Calculations on a junction of two B20-phase CoSi(001) electrodes separated by a layer of F with an areal density of 7.8 atoms nm⁻² (layers listed bottom to top, close-packed directions aligned) with DFT (r2SCAN) (remark: an idealized interface) yield an areal Bader charge density of the F of -7.0 e/nm².

With HSE06-D3//r2SCAN+rVV10, we obtain for 1,3-butadiene adsorbed on α-cristobalite SiO2(101) with 4.9 single silanols per nm² (coverage 0.61 per nm², intact) (remark: the same calculation in r2SCAN+rVV10 missed its lab check) an Ead (negative values indicate attraction to the surface) of -0.52 eV.

With optB88-vdW//rev-vdW-DF2, we obtain for SiI3N(C(CH3)(NCH3))(CH3)* → Me-amd* + SiI3* on Si-terminated IrSi(011) (b < a < c) (Me-amd: N,N'-dimethylacetamidinate) (remark: not checked against measurements; a lower, chelated state may have been missed) a ΔrE for separately adsorbed species of -1.81 eV.

With RPBE//r2SCAN+rVV10, we obtain for the reaction O-H* + MoO2Cl2 → O-MoO2Cl* + HCl (first ligand exchange) on hydroxylated m-HfO2(-111), OH_t = 2.3 nm⁻² and OH_br = 2.3 nm⁻² (t = terminal, br = bridging) (cell cross-section 1.31 nm² parallel to the surface) (remark: r2SCAN+rVV10 missed its lab check on barriers; the saddle covers only part of the step) an activation barrier from the adsorbed state of 0.74 eV, a relative energy of the transition state (zero = separated reactants) of 0.46 eV, a reverse activation energy from an intermediate of 0.60 eV and an effective energy barrier including the desorption step (largest climb from any state to any later state) of 0.74 eV.

Calculations on the gas-phase reaction SiMe2(NMe2)2 → SiHMe2(NMe2) + MeN=CH2 with PBE0-D3(BJ) (remark: not checked against measurements) yield a reaction enthalpy ΔHr at T = 298 K of 169.7 kJ mol⁻¹ and an entropy of reaction at 298 K and 1 bar of 185 J/(mol K).

With DFT (r2SCAN), we obtain for a Zn atom (neighbours O at 1.89, 1.94 and 1.98 Å; nearest metal Ga at 2.80 Å; 1.93 Å from the defect) at an O vacancy (charge +1; the missing O was bonded to 2 Ga and 1 Zn; nearest metals Zn at 1.9 Å, Ga at 2.1 Å, Ga at 2.3 Å, Ga at 3.5 Å and Zn at 3.8 Å) in amorphous Ga-Zn-O with Ga:Zn = 2:1 (remark: not checked against measurements; a learned potential made the glass; the isotropic part lacks core polarization; this form is never the stable one in HSE06) a contact hyperfine coupling to the Zn-67 nucleus of 122 MHz, a principal ⁶⁷Zn HFCC (smallest in magnitude) of 110 MHz, a zinc-67 principal hyperfine parameter A of intermediate magnitude of 116 MHz and a largest-magnitude principal value of the ⁶⁷Zn hyperfine tensor of 141 MHz.

With transition-state theory on r2SCAN+rVV10, we obtain for the reaction MoO2Cl2 → MoOCl2* + O* at a full inhibitor layer of acetic acid (bound by AcOH → C2H3O2* + ½ H2; 7.6 per nm²) on bare Ru(0001) (1.57 nm² cell, gas at 10 Pa) (remark: not checked against measurements; the adsorbed precursor is ionized, so this holds only at about one per cell; the inhibitors move aside, over an unknown barrier; the product can fall back, so it assumes a further step that takes 1 s; with estimated vibrations) a log10(net TOF / s⁻¹) at 250 °C, without competing reactions of -24.2, a log10(net TOF / s⁻¹) at 400 °C, without competing reactions of -21.8 and a log10(net TOF / s⁻¹) at 550 °C, without competing reactions of -20.3.

With vdW-DF2, we obtain for AlEt3 adsorbed on bare TiN(100) (molecularly adsorbed at 0.86 per nm²) (remark: the same calculation in r2SCAN+rVV10 missed its lab check; counts from the monomer, though the vapour can be largely dimers) an Ead (negative values indicate attraction to the surface) of -1.38 eV.

Calculations on the reaction C2H2(g) → C2H2* (addition to dangling bonds; one C atom bonds to each site) at two neighbouring atoms of a step's edge (bare C and bare C) on otherwise H-covered 4H-SiC(0001) with bilayer steps (2.62 nm² cell) with transition-state theory on rev-vdW-DF2//r2SCAN+rVV10 (remark: r2SCAN+rVV10 missed its lab check on barriers; a spin crossing wasn't calculated) yield a log rate (base 10, s⁻¹ per free site) with the gas at 1 Torr as the initial state, at 1100 °C of 3.0, a log rate (base 10, s⁻¹ per free site) with the gas at 1 Torr as the initial state, at 1350 °C of 3.1 and a log rate (base 10, s⁻¹ per free site) with the gas at 1 Torr as the initial state, at 1600 °C of 3.2.

Calculations on an O atom (bonded to 1 In and 3 Zn; 2.98 Å from the defect) at interstitial H (charge -1; as a hydroxyl; nearest metals In at 2.4 Å, Zn at 2.5 Å, Zn at 2.6 Å, Zn at 2.8 Å and Zn at 2.9 Å) in amorphous In-Zn oxide (In:Zn = 1:3) with HSE06 on r2SCAN geometries (remark: such values missed their lab check; a learned potential made the glass; it may ionize in a larger cell; metals trap two of the electrons, and in HSE06 such forms are almost never as stable as charge +1; includes a lasting rearrangement of the glass) yield a ¹⁷O quadrupolar coupling constant C_Q of 3.33 MHz.

Calculations on Ti(NMe2)4 adsorbed on bare amorphous InGaZnO4 (coverage 0.86 per nm², reacted: split into TiC6H18N3 (on O and Zn) and C2H6N (on Ga), 1 Ti-N bond opened) with HSE06-D3//r2SCAN+rVV10 (remark: not checked against measurements; one small patch, and a learned potential made the glass; other products may be lower) yield a ΔE_ads, reactive, from the gas phase (exothermic < 0) of -3.97 eV.

Calculations on layered hexagonal (held flat) Ga0.75Sc0.25N with compensating vacancies on 2.08% of the cation sites and compensating vacancies on 2.08% of the N sites (σ = 0, single SQS configuration, Ga35Sc12N47) with r2SCAN+rVV10 (remark: the same calculation in HSE06 missed its lab check) yield a calculated band gap Eg (counting any defect levels) of 1.04 eV.

With r2SCAN with a full core hole, we obtain for an O atom (neighbours Zn at 1.90 Å (which has 4 O), Ga at 1.97 Å (5 O), In at 2.05 Å (6 O)) in amorphous In-Ga-Zn oxide (In:Ga:Zn = 2:1:1) (defect-free, quenched sample 3, 1 eV broadening, energy scale calibrated to ZnO's measured peak) (remark: such values missed their lab check; a learned potential made the glass) an O K-edge XANES onset energy at σ = 0.25 Mb of 531.51 eV, a centroid energy of the O K-edge absorption spectrum between 528 and 548 eV of 538.63 eV, a 1st peak energy in O K-XANES (of 4 peaks) of 533.8 eV, an O K-edge absorption peak energy (2nd of 4 peaks) of 537.8 eV, a position of the 3rd of 4 oxygen K-edge X-ray absorption peaks of 539.6 eV and a location of the 4th of 4 maxima in the O K-edge absorption cross-section of 541.3 eV.

Calculations on LuPt2Si2 in I4/mmm with DFT (r2SCAN) (remark: not checked against measurements; the lattice has imaginary phonons at 295 K in one or more functionals) yield a Lu s contribution to the projected density of states at the Fermi level of 2 %, a Lu p-state weight in the summed PDOS at EF of 1 %, a Lu d-state weight in the summed PDOS at EF of 24 %, a Pt s contribution to the projected density of states at the Fermi level of 3 %, a Pt p-state weight in the summed PDOS at EF of 2 % and a Pt d-state weight in the summed PDOS at EF of 39 %.

With CCSD(T)//PBE0-D3(BJ), we obtain for the gas-phase reaction SeH(OtBu) → SeH + OtBu (remark: not checked against measurements) a bond dissociation energy at 298 K (as an enthalpy) of 221.4 kJ mol⁻¹.

Calculations on an O atom (bonded to H and C, and to Rh of the surface) of intact adsorbed CF3COOH on bare Rh(111) (coverage 1.01 per nm²) with r2SCAN ΔSCF on r2SCAN+rVV10 geometries (remark: its lab check passed, but had no case like this) yield an O 1s BE (vs. EF, one-point calibration to experiment) of 532.36 eV.